Calculated properties

[HISS] Ba4NiPt in P2/m, no. 10: density of states within about 0.4 eV of the Fermi energy = 0.538 states/eV per atom, ΔH_mix relative to Ba2Pt (R-3m) and Ba2Ni (R-3m) = 1.571 meV atom⁻¹
[WC] LaHf2Zn3In6 in C2/m, no. 12: density of states within about 0.4 eV of the Fermi energy = 0.379 states/eV per atom
[hybrid DFT (HSE06)] Rb2KPdCl5F in Cm, no. 8: density of states within about 0.4 eV of the Fermi energy = 0.274 states/eV per atom, ΔH_mix relative to Rb2KPdF6 (I4/m) and Rb2KPdCl6 (I4/m) = -4.156 meV atom⁻¹
[SCAN] 1T-NbTe2 in P-3m1, no. 164: density of states within about 0.4 eV of the Fermi energy = 0.571 states/eV per atom
[DFT (r2SCAN)] Rh3Si2 in C2/m, no. 12: density of states within about 0.4 eV of the Fermi energy = 0.237 states/eV per atom, highest Γ-point phonon frequency of the simulation cell = 432.5 cm-1
[hybrid DFT (HSE06)] Ca4LaYSe6 in C2/m: density of states within about 0.4 eV of the Fermi energy = 0.213 states/eV per atom, ΔH_mix relative to Ca2LaSe3 (P-3m1) and Ca2YSe3 (P-3m1) = 4.002 meV atom⁻¹
[HSEsol] Ta4Cu2Ni in Cmmm, no. 65: density of states within about 0.4 eV of the Fermi energy = 0.657 states/eV per atom, highest Γ-point phonon frequency of the simulation cell = 313.7 cm-1, ΔH_mix relative to Ta4Cu3 (P6/mmm) and Ta4Ni3 (P6/mmm) = 23.16 meV atom⁻¹
[DFT (LDA)] ZrTiCo2Si2 in Imma, no. 74: density of states within about 0.4 eV of the Fermi energy = 0.744 states/eV per atom, ΔH_mix relative to ZrCoSi (P4/nmm) and TiCoSi (P4/nmm) = 25.48 meV atom⁻¹
[WC] InGaSb in P63/mmc, no. 194: density of states within about 0.4 eV of the Fermi energy = 0.392 states/eV per atom
[DFT (r2SCAN)] CuAgGaBO4 in I-4, no. 82: density of states within about 0.4 eV of the Fermi energy = 0.414 states/eV per atom, highest Γ-point phonon frequency of the simulation cell = 862.7 cm-1
[vdW-DF] YRu2GeP in I4mm, no. 107: density of states within about 0.4 eV of the Fermi energy = 0.416 states/eV per atom
[HSE12s] Ta10SiGe in C2/m, no. 12: density of states within about 0.4 eV of the Fermi energy = 0.581 states/eV per atom
[r²SCAN+SOC] LaInSi2 in P-3m1, no. 164: density of states within about 0.4 eV of the Fermi energy = 0.314 states/eV per atom
[HISS] Cd3HgSb4AsP3 in Cm: density of states within about 0.4 eV of the Fermi energy = 0.324 states/eV per atom, ΔH_mix relative to Cd3HgSb4As4 (R3m) and Cd3HgSb4P4 (R3m) = 2.668 meV atom⁻¹
[DFT (PBEsol)] Mg2CdSc6Zn3 in Cmmm, no. 65: density of states within about 0.4 eV of the Fermi energy = 0.917 states/eV per atom
[DFT (PBEsol)] Zr4NbV3W4 in P2/m, no. 10: density of states within about 0.4 eV of the Fermi energy = 1.119 states/eV per atom, polycrystalline shear modulus in the Voigt-Reuss-Hill approximation = 57.15 GPa, isotropic Young's modulus in the Voigt–Reuss–Hill (VRH) scheme = 155.8 GPa, highest Γ-point phonon frequency of the simulation cell = 318.4 cm-1, ΔH_mix relative to ZrNbW (Imma) and ZrVW (Imma) = 2.203 meV atom⁻¹, Poisson's ratio (Voigt–Reuss–Hill average) = 0.363
[DFT (LDA)] Sc3Ti3Ru2Al4 in I4/mmm, no. 139: density of states within about 0.4 eV of the Fermi energy = 0.831 states/eV per atom
[r²SCAN+D3(BJ)] Zr3PtSe8 in P-3m1, no. 164, at 3 GPa: density of states within about 0.4 eV of the Fermi energy = 0.148 states/eV per atom
[revTPSS] ZrSc2Al9 in P-3m1, no. 164: density of states within about 0.4 eV of the Fermi energy = 0.340 states/eV per atom
[DFT (PBEsol)] Ni10SiGe in P-1, no. 2: density of states within about 0.4 eV of the Fermi energy = 1.325 states/eV per atom, spin polarization around the Fermi energy = -10.03 %, polycrystalline shear modulus in the Voigt-Reuss-Hill approximation = 80.18 GPa, isotropic Young's modulus in the Voigt–Reuss–Hill (VRH) scheme = 215.5 GPa, highest Γ-point phonon frequency of the simulation cell = 317.2 cm-1, largest local spin magnetic moment μ_spin = 0.141 Bohr magnetons
[DFT (r2SCAN)] MnIr in Pmma, no. 51: density of states within about 0.4 eV of the Fermi energy = 0.907 states/eV per atom, largest local spin magnetic moment μ_spin = 3.489 Bohr magnetons
[DFT (PBEsol)] Sc4HfTiIn6 in I4/mmm, no. 139 (remark: doubtful: two programs disagree under PBEsol): density of states within about 0.4 eV of the Fermi energy = 0.766 states/eV per atom
[hybrid DFT (HSE06)] Ga2AlN2As in P3m1, no. 156, at 2 GPa: density of states within about 0.4 eV of the Fermi energy = 0.080 states/eV per atom
[MS2] Zr6NiInGa in P-6, no. 174: density of states within about 0.4 eV of the Fermi energy = 1.122 states/eV per atom
[BEEF-vdW] Ag3SbO4 in P-43n, no. 218, +2% uniaxial strain along [110], other dimensions held: density of states within about 0.4 eV of the Fermi energy = 0.402 states/eV per atom, E_strain = 1.094 meV atom⁻¹, σ (uniaxial, tension positive) = 1.189 GPa
[DFT (LDA)] Hf2Ge in I4/mcm: density of states within about 0.4 eV of the Fermi energy = 0.442 states/eV per atom
[OFR2] fluorite-type PtSn2 in Fm-3m (remark: doubtful): density of states within about 0.4 eV of the Fermi energy = 0.413 states/eV per atom
[HISS] Mo2WRu3Ni6 in C2/m, -3.6% biaxial strain in the (001) plane: density of states within about 0.4 eV of the Fermi energy = 0.478 states/eV per atom, E_strain = 65.67 meV atom⁻¹, mean in-plane stress (negative in compression) = -26.01 GPa
[r²SCAN+D3(BJ)] Ti2Mo2S5Se3 in P3m1: density of states within about 0.4 eV of the Fermi energy = 0.249 states/eV per atom
[DFT (PBEsol)] MnFe3Ag2Al6 in I4mm: density of states within about 0.4 eV of the Fermi energy = 0.710 states/eV per atom, spin polarization around the Fermi energy = -34.90 %, polycrystalline shear modulus in the Voigt-Reuss-Hill approximation = 75.25 GPa, isotropic Young's modulus in the Voigt–Reuss–Hill (VRH) scheme = 192.5 GPa, highest Γ-point phonon frequency of the simulation cell = 393.3 cm-1, largest local spin magnetic moment μ_spin = 2.115 Bohr magnetons
[DFT (PBEsol)] Sc6BiSb3Te2 in C2 (remark: doubtful: it relaxed to a cell whose proportions differ from the given one's by over 8%): density of states within about 0.4 eV of the Fermi energy = 0.441 states/eV per atom, highest Γ-point phonon frequency of the simulation cell = 223.8 cm-1, ΔH_mix relative to Sc3Sb2Te (Immm) and Sc3Bi2Te (Immm) = -0.017 meV atom⁻¹
[AM05] SnGe7C4 in P3m1, +1% uniaxial strain along [11-20], other dimensions held: density of states within about 0.4 eV of the Fermi energy = 0.144 states/eV per atom